First-principles data

Formula, Space group, System, Theory, Remark, Result
monoclinic HfO2, "P21/c, #14", "substitutional tantalum impurity at the hafnium site next to a substitutional tin impurity at the hafnium site (TaHf–SnHf), charge -1", r2SCAN meta-GGA, such values missed their lab check, "oxygen 1s initial-state core-level shift (CLS) in binding energy with respect to the pristine crystal, for the one atom with the lower value among 2 inequivalent types 3.1 Å from the center of the defect -0.26 eV; O 1s BE(defective) − BE(pristine), initial state only, single atom, higher-valued of 2 kinds of site at 3.1 Å from the defect centre 0.10 eV; oxygen 1s initial-state core-level shift (CLS) in binding energy with respect to the pristine crystal, for the one atom with the lower value among 2 inequivalent types 3.3 Å from the center of the defect -0.63 eV; O 1s BE(defective) − BE(pristine), initial state only, single atom, higher-valued of 2 kinds of site at 3.3 Å from the defect centre 0.08 eV; initial-state O 1s core-level binding energy shift relative to the pristine crystal for an atom 3.9 Å from the defect center 0.04 eV; initial-state O 1s core-level binding energy shift relative to the pristine crystal for an atom 4.0 Å from the defect center -0.51 eV"
monoclinic ZrO2, "P21/c, #14", "interstitial hydrogen next to a substitutional scandium impurity at the zirconium site (H_i–Sc_Zr), charge 0", r2SCAN meta-GGA, such values missed their lab check, initial-state O 1s core-level binding energy shift relative to the pristine crystal for an atom 1.3 Å from the defect center 1.12 eV; initial-state O 1s core-level binding energy shift relative to the pristine crystal for an atom 1.6 Å from the defect center -0.16 eV; initial-state O 1s core-level binding energy shift relative to the pristine crystal for an atom 2.2 Å from the defect center -0.17 eV; initial-state O 1s core-level binding energy shift relative to the pristine crystal for an atom 2.5 Å from the defect center -0.21 eV; initial-state O 1s core-level binding energy shift relative to the pristine crystal for an atom 2.8 Å from the defect center -0.14 eV; initial-state O 1s core-level binding energy shift relative to the pristine crystal for an atom 2.9 Å from the defect center -0.09 eV
hexagonal La2O3, "P-3m1, #164", "substitutional bismuth impurity at the lanthanum site (BiLa), charge 0", r2SCAN meta-GGA, such values missed their lab check, "initial-state O 1s core-level binding energy shift relative to the pristine crystal for an atom 2.2 Å from the defect center 0.40 eV; initial-state EB(defective) − EB(pristine) for O 1s, averaged over 3 atoms 2.3 Å from the defect center 0.29 eV; initial-state EB(defective) − EB(pristine) for O 1s, averaged over 3 atoms 3.0 Å from the defect center -0.09 eV; initial-state O 1s core-level binding energy shift relative to the pristine crystal for an atom 3.8 Å from the defect center 0.01 eV"
ordered Hf0.5Zr0.5O2, "Pc, #7", "substitutional strontium impurity at the hafnium site next to a substitutional strontium impurity at the hafnium site (SrHf–SrHf), polar orthorhombic phase, Hf and Zr in alternate (001) planes, charge -2", r2SCAN meta-GGA, such values missed their lab check, "oxygen 1s initial-state core-level shift (CLS) in binding energy with respect to the pristine crystal, for the one atom with the lower value among 2 inequivalent types 4.2 Å from the center of the defect -0.68 eV; O 1s BE(defective) − BE(pristine), initial state only, single atom, higher-valued of 2 kinds of site at 4.2 Å from the defect centre -0.56 eV"